DFT results

La$_2$Cu$_4$AlSn$_3$ (C222), Ga-for-Sn substitution (Ga$_\text{Sn}$) (4-fold site), site fraction 1/9
functional: r2SCAN+SOC
substitution energy: 0.05 eV

Re$_3$SnS$_4$Te$_4$ (R3m), neutral S monovacancy (V$_\text{S}$) (next to 2 Re), supercell size: 24 atoms, reference: pure elements
functional: PET-OMat-S (machine-learned potential)
formation energy: 2.43 eV

AlLiSe2 (#122)
functional: LAK
remark: doubtful: it includes the strain energy of another functional's geometry
E$_{form}$: -1.24 eV per atom

Cs$_2$CuMnCl$_6$ (I4/mmm), neutral H interstitial defect (H$_\text{i}$), 30 atoms per supercell
functional: PBEsol+DMFT
remark: doubtful: differences from other cells or methods may come from unequal k-meshes, smearings or other settings
maximum dynamically screened moment of a d shell in the paramagnetic state: 4.812 μ_B
largest instantaneous d-shell magnetic moment: 4.831 μ_B

ordered Hf$_{0.5}$Zr$_{0.5}$AuGe$_2$ (P4mm), neutral Hf monovacancy (V$_\text{Hf}$), supercell size: 32 atoms, reference: pure elements
functional: vdW-DF2
remark: doubtful: it includes the strain energy of another functional's geometry
formation energy: 1.27 eV

ScPdSi (P-6m2)
functional: PET-MAD-S 1.6 (machine-learned potential)
E$_{form}$: -0.99 eV per atom

Ga6PAs5 (P-4m2)
functional: WC
theoretical largest E$_g$ near the Fermi energy: 0.720 eV
theoretical energy gap between occupied and unoccupied states: 0.720 eV

MgP$_2$ (Pna2$_1$)
functional: r²SCAN
bulk modulus B: 60 GPa

(100) Co$_3$Si surface (Cmcm), 9.3 Å slab
functional: r2SCAN+rVV10
magnetization M: 1.01 μB per atom

ordered Mg$_{0.4}$Zn$_{0.6}$S$_{0.8}$Te$_{0.2}$ (R3m)
functional: r²SCAN
effective mass of electrons: 0.21 m_0

RbCrSnSe$_4$ (Pm), In-for-Sn substitution (In$_\text{Sn}$), site fraction 1/4
functional: TM
theoretical energy gap between occupied and unoccupied states: 0.000 eV

Pb4S3Se (P21/m), (010) surface, 6.3 Å film
functional: GGA-PBEsol
CBM depth below vacuum: 3.97 eV

(110) Mg$_4$Pt$_5$Cu surface (P4/mmm), 8.3 Å slab
functional: r²SCAN
surface energy: 1.63 J/m^2

δ-Ni$_5$Ga$_3$
functional: r2SCAN+SOC
D(E) averaged from about 0.4 eV below to about 0.4 eV above E$_F$: 0.453 states/eV per atom

Zr$_8$Bi (I4/mmm), neutral Zr monovacancy (V$_\text{Zr}$) (next to 1 Bi and 11 Zr), 27-atom supercell, Zr-rich conditions
functional: DFT-LDA
remark: doubtful: it includes the strain energy of another functional's geometry
formation energy: 2.68 eV

CoAu2Zn5, (100) film, about 8 Å thick (on the ordered crystal's own axes), with Pt for the outermost Au
functional: r²SCAN
D(E) averaged from about 0.2 eV below to about 0.2 eV above E$_F$: 0.414 states/eV per atom

NiAg$_2$CuIr$_3$ (Cm)
functional: HSE
mean atomic volume: 14.1 Å^3/atom

LN-type ZnTiO$_3$, Ni-for-Ti substitution (Ni$_\text{Ti}$), site fraction 1/8
functional: vdW-DF2
remark: doubtful
theoretical largest E$_g$ near the Fermi energy: 1.413 eV
experiment: undoped ZnTiO3 (R-3): band gap = 3.06 eV

Cd$_5$ZnS$_4$Se$_2$ (Pmm2), neutral Cd monovacancy (V$_\text{Cd}$) (next to 3 S and 1 Se), 24 atoms per supercell
functional: r²SCAN
remark: doubtful: the moment doesn't fit the electron count, so bands are partly filled on this k-mesh
total spin magnetic moment of the cell: 1.447 μ_B
maximum atom-resolved spin moment: 0.251 μ_B

D019 PuGa$_3$, Pb-for-Ga substitution (Pb$_\text{Ga}$), site fraction 1/18
functional: PET-OMat-S (machine-learned potential)
remark: not the ground state
substitution energy: 0.92 eV

(100) La$_3$Si$_2$C$_2$ surface (I4/mmm), 5.7 Å slab
functional: HSE
theoretical E$_{gap}$: 0.00 eV

Sr2SbBr (I41/amd), (101) surface, 11.6 Å film
functional: HSE
theoretical E$_{gap}$: 1.78 eV

(100) CoPtCu$_2$ surface (I4/mmm), 3.6 Å slab
functional: r²SCAN
work function: 4.78 eV

Cr$_6$N$_2$AsP (I-42m)
functional: HSE
remark: doubtful
mean atomic volume: 11.5 Å^3/atom